Calculated properties

Compound; Symmetry; Case; Functional; Remark; Result
Sr2MgReO6; I4/m; -; DFT (r2SCAN); -; "magnitude of the Re spin magnetic moment with spin-orbit coupling 0.44 μ_B; total spin magnetic moment with spin-orbit coupling 0.96 μB per formula unit"
orthorhombic NiSi; No. 62; dilute Pt impurity; DFT (r2SCAN); it replaces Ni; "ΔH_soln (at solute saturation) 0.16 eV; relaxation volume ΔV_rel 6.6 Å³ per solute atom"
titanium germanide Ti₅Ge₄; No. 62; (1 0 0) slab, 2 Ti termination above Ge; DFT (r2SCAN); -; surface energy γ 1.94 J m-2
silver zinc aluminum telluride AgZn₂AlTe₄; No. 121; (0 0 1) slab, a half layer of Zn termination above 2 Te; r2SCAN+rVV10; -; outward shift δz of outer Zn atoms with respect to mid-slab -1.49 angstrom
barium tantalum oxide BaTa₂O₆; No. 162; Vac_{Ta} defect; r2SCAN with HSE06 band edges; -; "no. of unpaired electrons for defect charge -3 0.00; no. of unpaired electrons for defect charge -4 1; no. of unpaired electrons for defect charge -5 0.00"
In6 O12 Te1; No. 148; -; DFT (r2SCAN); -; "nearest-neighbour bond length d(Te–O) 1.94 angstrom; nearest-neighbour bond length d(In–O) 2.08 angstrom"
Pd₃Si₀.₂₅P₀.₇₅; No. 62; disordered solid solution; DFT (r2SCAN); -; "mixing energy -1.3 meV per atom; Ω (regular solution model) -0.027 eV per shared site; density 9.92 g/cc; relative volume deviation from Vegard's law 0.1 %"
gallium molybdenum oxide GaMoO₄; No. 109; (1 1 0) slab, 2 O termination above GaMo, from the bulk band edges; hybrid DFT (HSE06); -; VBM depth below vacuum 7.03 eV